With DFT (r2SCAN), we obtain for Pb2MgUO6 (P21/c, #14) a K_0 of 85 GPa.
Calculations on CaGa2Te4 (I422) with r²SCAN+rVV10 yield a K_0 of 32 GPa.
With DFT (r2SCAN), we obtain for NaY(SeO3)2 (Pna21) a K_0 of 40 GPa.
With DFT (r2SCAN), we obtain for ScGaO3 (Pnma, #62) a K_0 of 209 GPa.